Q: What does ωB97M-V//PBE0-D3(BJ) give for the gas-phase reaction Ta(NtBu)(NMe2)3 + HF → Ta(NtBu)F(NMe2)2 + HNMe2 (remark: not checked against measurements)?
A: The reaction enthalpy at 298 K is -90.1 kJ/mol, the Gibbs energy of reaction at 298 K and 1 bar is -102 kJ/mol, the Gibbs energy of reaction at 500 K and 1 bar is -110 kJ/mol and the Gibbs energy of reaction at 700 K and 1 bar is -119 kJ/mol.

Task: estimate the PW6B95-D3(BJ)//ωB97X-D3(BJ) result for the gas-phase reaction CH3CH2OH + Si(O)(OSiH3)2 → Si(OH)(OSiH3)2(OCH2CH3) (second reactant: a molecular model of a silanone, which is an Si=O; surface modeled: silica) (remark: not checked against measurements).
Answer: reaction enthalpy at 298 K -300.2 kJ/mol

Task: estimate the r²SCAN-D4//ωB97X-D3(BJ) result for the gas-phase abstraction Pt(CH3)2(cod) + H → Pt(cyclo[CH2CH2CHCHCH2CHCHCH])(CH3)2 + H2 (cod: 1,5-cyclooctadiene) (remark: the same calculation in ωB97M-V missed its lab check on transition metals' reaction enthalpies).
Answer: reaction enthalpy at 298 K -78.1 kJ/mol

Task: estimate the PBE0-D3(BJ) result for the gas-phase reaction Mo(NEt2)4 → Mo(NHEt)(NEt2)3 + C2H4 (remark: not checked against measurements).
Answer: reaction enthalpy at 298 K 94.0 kJ/mol and reaction entropy at 298 K and 1 bar 182 J/(mol K)

Q: What does r²SCAN+rVV10//PBE0-D3(BJ) give for the gas-phase reaction HfF4 → HfF3 + F (remark: not checked against measurements)?
A: The reaction enthalpy at 298 K is 664.5 kJ/mol.

Task: estimate the CCSD(T)//PBE0-D3(BJ) result for the gas-phase reaction Mo(CH2CHCH2)4 → Mo(CH2CHCH2)2(CH2CHCH) + CH3CHCH2 (remark: not checked against measurements).
Answer: reaction enthalpy at 298 K 163.6 kJ/mol

Q: What does ωB97M-V//ωB97X-D3(BJ) give for the gas-phase reaction Ru(EtCp)(dmpd) + Si(OH)(NH2)3 → Ru(OSi(NH2)3)(EtCp) + Hdmpd (second reactant: a molecular model of a silanol on nitride; surface modeled: silicon nitride; Hdmpd: 2,4-dimethyl-1,3-pentadiene, dmpd: 2,4-dimethylpentadienyl) (remark: not checked against measurements; the new group bends back onto the metal, which a surface may not allow)?
A: The reaction enthalpy at 298 K is 114.0 kJ/mol, the Gibbs energy of reaction at 100 °C and 1 bar is 101.6 kJ/mol, the Gibbs energy of reaction at 200 °C and 1 bar is 99.5 kJ/mol, the Gibbs energy of reaction at 300 °C and 1 bar is 97.6 kJ/mol and the Gibbs energy of reaction at 400 °C and 1 bar is 95.9 kJ/mol.

Q: What does ωB97M-V//ωB97X-D3(BJ) (ωB97X-V for some structures) give for the gas-phase oxidative addition Ru(C6H6) + HI → RuH(C6H6)I (remark: this method missed its lab check on transition metals' reaction enthalpies)?
A: The reaction enthalpy at 298 K is -248.9 kJ/mol, the Gibbs energy of reaction at 100 °C and 1 bar is -197.6 kJ/mol, the Gibbs energy of reaction at 200 °C and 1 bar is -183.1 kJ/mol, the Gibbs energy of reaction at 300 °C and 1 bar is -168.6 kJ/mol and the Gibbs energy of reaction at 400 °C and 1 bar is -154.1 kJ/mol.

Q: What does PBE0-D3(BJ)//ωB97X-D3(BJ) give for the gas-phase reaction WCl5 + Si(NH2)(OSiH3)3 → W(NH2)Cl4 + SiCl(OSiH3)3 (second reactant: a molecular model of an amino group on oxide; surface modeled: silicon oxynitride) (remark: not checked against measurements; strong spin-orbit coupling is left out)?
A: The reaction enthalpy at 298 K is -53.4 kJ/mol.

Q: What does PBE0-D3(BJ)//ωB97X-D3(BJ) give for the gas-phase ligand exchange MoCl5 + SiH2I2 → MoCl4I + SiH2ClI (remark: not checked against measurements)?
A: The reaction enthalpy at 298 K is -24.0 kJ/mol.

Task: estimate the PBE0-D3(BJ) result for the gas-phase reaction SiHCl3 + NH3 → SiCl3(NH2) + H2.
Answer: reaction enthalpy at 298 K -54.8 kJ/mol and reaction entropy at 298 K and 1 bar -18 J/(mol K)

Task: estimate the PBE0-D3(BJ) result for the gas-phase reaction SeH(OEt) → SeH(OH) + C2H4 (remark: not checked against measurements).
Answer: reaction enthalpy at 298 K 79.8 kJ/mol and reaction entropy at 298 K and 1 bar 153 J/(mol K)

Q: What does PBE0-D3(BJ) give for the gas-phase reaction V(NEtMe)4 + H2O → V(NEtMe)3(OH) + HNEtMe (remark: not checked against measurements)?
A: The reaction enthalpy at 298 K is -27.7 kJ/mol and the reaction entropy at 298 K and 1 bar is 38 J/(mol K).

Task: estimate the RPBE//PBE0-D3(BJ) result for the gas-phase reaction Ru(PhEt)(chd) → Ru(PhEt) + chd (PhEt: ethylbenzene, chd: 1,3-cyclohexadiene) (remark: not checked against measurements).
Answer: reaction enthalpy at 298 K 287.4 kJ/mol

Q: What does ωB97M-V//ωB97X-D3(BJ) give for vapor-phase HCl addition to MoOF4 producing Mo(OH)ClF4 (remark: not checked against measurements)?
A: The reaction enthalpy at 298 K is 67.8 kJ/mol, the Gibbs energy of reaction at 100 °C and 1 bar is 115.9 kJ/mol, the Gibbs energy of reaction at 200 °C and 1 bar is 128.8 kJ/mol, the Gibbs energy of reaction at 300 °C and 1 bar is 141.6 kJ/mol and the Gibbs energy of reaction at 400 °C and 1 bar is 154.3 kJ/mol.

Q: What does PBE0-D3(BJ) give for the gas-phase reaction ZnH2 + H2S → ZnH(SH) + H2 (remark: not checked against measurements)?
A: The reaction enthalpy at 298 K is -83.9 kJ/mol and the reaction entropy at 298 K and 1 bar is -7 J/(mol K).

Q: What does ωB97M-V//ωB97X-D3(BJ) give for the gas-phase reaction HfCpCl3 + Si(OH)(CH3)(OSiH3)2 → Hf(OSi(CH3)(OSiH3)2)CpCl2 + HCl (second reactant: a molecular model of a silanol beside a methyl; surface modeled: a low-k organosilicate) (remark: not checked against measurements)?
A: The reaction enthalpy at 298 K is -14.4 kJ/mol, the Gibbs energy of reaction at 100 °C and 1 bar is 10.8 kJ/mol, the Gibbs energy of reaction at 200 °C and 1 bar is 18.2 kJ/mol, the Gibbs energy of reaction at 300 °C and 1 bar is 25.7 kJ/mol and the Gibbs energy of reaction at 400 °C and 1 bar is 33.2 kJ/mol.

Task: estimate the r²SCAN-D4//ωB97X-D3(BJ) result for the gas-phase silylation reaction MoO2Cl2 + Si2H6 → MoO2(SiH3)Cl + SiH3Cl (remark: not checked against measurements; a species has a lower, rearranged form).
Answer: reaction enthalpy at 298 K 36.6 kJ/mol

Task: estimate the CCSD(T)//PBE0-D3(BJ) result for the gas-phase reaction CH3N(CH3)CH2CH2NCH2 → HN(CH3)2 + CH2CHNCH2 (remark: not checked against measurements).
Answer: reaction enthalpy at 298 K 63.1 kJ/mol

Q: What does PBE0-D3(BJ) give for the gas-phase reaction TaI4 → TaI3 + I (remark: not checked against measurements)?
A: The reaction enthalpy at 298 K is 301.3 kJ/mol and the reaction entropy at 298 K and 1 bar is 149 J/(mol K).

Q: What does ωB97M-V//PBE0-D3(BJ) give for the gas-phase reaction SiMe3(NiPr2) → SiHMe3 + iPrN=CMe2 (remark: not checked against measurements)?
A: The reaction enthalpy at 298 K is 115.9 kJ/mol, the Gibbs energy of reaction at 298 K and 1 bar is 59 kJ/mol, the Gibbs energy of reaction at 500 K and 1 bar is 20 kJ/mol and the Gibbs energy of reaction at 700 K and 1 bar is -18 kJ/mol.

Task: estimate the r²SCAN+rVV10//PBE0-D3(BJ) result for the gas-phase reaction SiI2(CH3)2 → SiI(CH3)2 + I.
Answer: reaction enthalpy at 298 K 305.3 kJ/mol

Q: What does RPBE//PBE0-D3(BJ) give for the gas-phase reaction MoO2F2 → MoOF2 + O (remark: not checked against measurements)?
A: The reaction enthalpy at 298 K is 650.7 kJ/mol.

Task: estimate the ωB97M-V//ωB97X-D3(BJ) result for vapor-phase H2O addition to OsO4 producing OsO3(OH)2 (remark: not checked against measurements).
Answer: reaction enthalpy at 298 K 76.4 kJ/mol, Gibbs energy of reaction at 100 °C and 1 bar 126.9 kJ/mol, Gibbs energy of reaction at 200 °C and 1 bar 140.7 kJ/mol, Gibbs energy of reaction at 300 °C and 1 bar 154.3 kJ/mol and Gibbs energy of reaction at 400 °C and 1 bar 167.8 kJ/mol

Q: What does PBE0-D3(BJ)//ωB97X-D3(BJ) give for the gas-phase formation of Nb(CH3)2Cl3 and SiH2ClCH3 from Nb(CH3)3Cl2 and SiH2Cl2 via ligand exchange (remark: not checked against measurements)?
A: The reaction enthalpy at 298 K is -65.9 kJ/mol.

Q: What does PW6B95-D3(BJ)//ωB97X-D3(BJ) give for the gas-phase oxidative addition IrCl(CO)3 + Si2H6 → Ir(SiH3)2Cl(CO)3 (remark: the same calculation in ωB97M-V missed its lab check on transition metals' reaction enthalpies)?
A: The reaction enthalpy at 298 K is -85.6 kJ/mol.

Task: estimate the ωB97M-V//PBE0-D3(BJ) result for the gas-phase reaction Rh(EtCp)(cod) → Rh(cod) + EtCp (cod: 1,5-cyclooctadiene) (remark: not checked against measurements; unsure, as CCSD(T) disagrees).
Answer: reaction enthalpy at 298 K 385.7 kJ/mol

Task: estimate the CCSD(T)//ωB97X-D3(BJ) result for the gas-phase activation of NH3 by Rh(acac) to give the oxidative addition product RhH(acac)(NH2) (acac: acetylacetonate) (remark: the same calculation in ωB97M-V missed its lab check on transition metals' reaction enthalpies; a ground state's spin is unsure).
Answer: reaction enthalpy at 298 K -99.0 kJ/mol

Task: estimate the CCSD(T)//ωB97X-D3(BJ) result for the gas-phase formation of HfCl3I and AlClI2 from HfCl4 and AlI3 via ligand exchange (remark: not checked against measurements).
Answer: reaction enthalpy at 298 K 4.4 kJ/mol

Task: estimate the r²SCAN+rVV10//PBE0-D3(BJ) result for the gas-phase reaction CH3CHNH → CH3CN + H2 (remark: not checked against measurements).
Answer: reaction enthalpy at 298 K 47.1 kJ/mol

Task: estimate the ωB97M-V//PBE0-D3(BJ) result for the gas-phase reaction Ir(EtCp)(cod) + NH3 → Ir(NH2)(cod) + EtCpH (cod: 1,5-cyclooctadiene) (remark: not checked against measurements; a species has a lower, rearranged form).
Answer: reaction enthalpy at 298 K 238.5 kJ/mol, Gibbs energy of reaction at 298 K and 1 bar 221 kJ/mol, Gibbs energy of reaction at 500 K and 1 bar 209 kJ/mol and Gibbs energy of reaction at 700 K and 1 bar 196 kJ/mol

Q: What does r²SCAN-D4//ωB97X-D3(BJ) give for the gas-phase insertion MoH2Cp2 + SiH2 → MoH(SiH3)Cp2 (remark: the same calculation in ωB97M-V missed its lab check on transition metals' reaction enthalpies)?
A: The reaction enthalpy at 298 K is -280.2 kJ/mol.